[r²SCAN] ZnGa11 [P6/mmm]: reflectance (450 nm) = 94 %, reflectance (550 nm) = 94 %, reflectance (633 nm) = 94 %, reflectance (650 nm) = 94 %
[r²SCAN] AlCuMg [Imma]: reflectance (450 nm) = 72 %, reflectance (550 nm) = 73 %, reflectance (633 nm) = 72 %, reflectance (650 nm) = 72 %
[r2SCAN+rVV10] BaSrIr2Si2 [P4mm]: reflectance (450 nm) = 31 %, reflectance (550 nm) = 41 %, reflectance (633 nm) = 43 %, reflectance (650 nm) = 46 %
[r²SCAN] Al4Ga2NiY [P4/mmm]: reflectance (450 nm) = 53 %, reflectance (550 nm) = 54 %, reflectance (633 nm) = 52 %, reflectance (650 nm) = 52 %
[r²SCAN] PrOs4As12 [Im-3]: reflectance (450 nm) = 46 %, reflectance (550 nm) = 44 %, reflectance (633 nm) = 44 %, reflectance (650 nm) = 44 %
[r²SCAN] Zn2Au6Ag [P-62m]: reflectance (450 nm) = 57 %, reflectance (550 nm) = 71 %, reflectance (633 nm) = 75 %, reflectance (650 nm) = 77 %
[r²SCAN] In2Ag2Sr [I4/mmm]: reflectance (450 nm) = 56 %, reflectance (550 nm) = 76 %, reflectance (633 nm) = 79 %, reflectance (650 nm) = 80 %
[r²SCAN] Au2CuLa2 [C2/m]: reflectance (450 nm) = 41 %, reflectance (550 nm) = 56 %, reflectance (633 nm) = 64 %, reflectance (650 nm) = 64 %
[r²SCAN] Sc8OSe4S3 [R-3m]: reflectance (450 nm) = 24 %, reflectance (550 nm) = 48 %, reflectance (633 nm) = 56 %, reflectance (650 nm) = 56 %
[r2SCAN+rVV10] IrSr2Si [R3m]: reflectance (450 nm) = 42 %, reflectance (550 nm) = 52 %, reflectance (633 nm) = 42 %, reflectance (650 nm) = 45 %
[r²SCAN] Zn3Ag6Ba2 [P-62m]: reflectance (450 nm) = 67 %, reflectance (550 nm) = 67 %, reflectance (633 nm) = 70 %, reflectance (650 nm) = 69 %
[r²SCAN] ZnPd6Ba2Ge [C2/m]: reflectance (450 nm) = 54 %, reflectance (550 nm) = 51 %, reflectance (633 nm) = 50 %, reflectance (650 nm) = 50 %
[r²SCAN] Sn4AlPd3Sr2 [P-4m2]: reflectance (450 nm) = 45 %, reflectance (550 nm) = 45 %, reflectance (633 nm) = 53 %, reflectance (650 nm) = 53 %
[r²SCAN] Sc3CoGa3Si2 [P-62m]: reflectance (450 nm) = 53 %, reflectance (550 nm) = 48 %, reflectance (633 nm) = 51 %, reflectance (650 nm) = 51 %
[r²SCAN] Co4TaHf [F-43m]: reflectance (450 nm) = 60 %, reflectance (550 nm) = 59 %, reflectance (633 nm) = 62 %, reflectance (650 nm) = 61 %
[r²SCAN] Ni4ZrHf2P4 [Pm]: reflectance (450 nm) = 47 %, reflectance (550 nm) = 50 %, reflectance (633 nm) = 50 %, reflectance (650 nm) = 51 %
[r²SCAN] GaPdHf [P-62m]: reflectance (450 nm) = 50 %, reflectance (550 nm) = 54 %, reflectance (633 nm) = 53 %, reflectance (650 nm) = 53 %
[r²SCAN] Ti5Ta2Mo5 [C2/m]: reflectance (450 nm) = 55 %, reflectance (550 nm) = 57 %, reflectance (633 nm) = 60 %, reflectance (650 nm) = 60 %
[r²SCAN] Be5Rh6Ta [Immm]: reflectance (450 nm) = 47 %, reflectance (550 nm) = 50 %, reflectance (633 nm) = 51 %, reflectance (650 nm) = 51 %
[r²SCAN] Cu6KP2 [P4/mmm]: reflectance (450 nm) = 41 %, reflectance (550 nm) = 39 %, reflectance (633 nm) = 39 %, reflectance (650 nm) = 40 %
[r²SCAN] Ni2TiCa [P4/mmm]: reflectance (450 nm) = 39 %, reflectance (550 nm) = 59 %, reflectance (633 nm) = 52 %, reflectance (650 nm) = 51 %
[r²SCAN] Mg4Rh3Pt [I4/mmm]: reflectance (450 nm) = 54 %, reflectance (550 nm) = 61 %, reflectance (633 nm) = 63 %, reflectance (650 nm) = 63 %
[r²SCAN] FeYBN [P4/nmm]: reflectance (450 nm) = 41 %, reflectance (550 nm) = 38 %, reflectance (633 nm) = 39 %, reflectance (650 nm) = 40 %
[r²SCAN] Sc6BiP2Se3 [C2/m]: reflectance (450 nm) = 33 %, reflectance (550 nm) = 32 %, reflectance (633 nm) = 31 %, reflectance (650 nm) = 31 %